monoclinic HfO2 (space group P2_1/c), Sr-Nb pair (Sr(Hf)–Nb(Hf)), charge 0, spin 1/2, about C1 symmetry, nucleus: Hf with 7 O at 2.02 to 2.46 Å, 2.03 Å from the atom with the most spin | r2SCAN on HSE06 geometries (remark: this charge is never the stable one; the isotropic part lacks core polarization) | A_iso(¹⁷⁷Hf) -20.9 MHz | ¹⁷⁷Hf dipolar HFC A_dip (A∥ = A_iso + 2A_dip) -0.81 MHz
HfZrO4 (space group Pc), Si-La pair (Si(Hf)–La(Hf)), polar orthorhombic phase, Hf and Zr in alternate (001) planes, charge 0, spin 1/2, about C1 symmetry, nucleus: Hf with 7 O at 2.07 to 2.20 Å, 2.14 Å from the atom with the most spin | HSE06 hybrid DFT (remark: a lower, rearranged state exists; the isotropic part lacks core polarization) | A_iso(¹⁷⁷Hf) -14.2 MHz | ¹⁷⁷Hf dipolar HFC A_dip (A∥ = A_iso + 2A_dip) -0.52 MHz
HfSiO4 (space group I41/amd), Y on Hf's site next to a vacancy of O, charge 0, spin 1/2, about Cs symmetry, nucleus: Hf with 8 O at 2.09 to 2.27 Å, 3.64 Å from the atom with the most spin | r2SCAN on HSE06 geometries (remark: this charge is never the stable one; the isotropic part lacks core polarization) | A_iso(¹⁷⁷Hf) 25.2 MHz | ¹⁷⁷Hf dipolar HFC A_dip (A∥ = A_iso + 2A_dip) 2.03 MHz
wurtzite AlN, Hf replacing Al, charge 0, spin 1/2, about Cs symmetry, nucleus: Hf with 5 N at 2.02 to 2.94 Å, part of the defect and with the most spin | PBEsol on HSE06 geometries (remark: hardly checked against measurements for such a metal; the orbital term is left out, and may be large; the isotropic part lacks core polarization) | A_iso(¹⁷⁷Hf) 113 MHz | ¹⁷⁷Hf dipolar HFC A_dip (A∥ = A_iso + 2A_dip) 20.9 MHz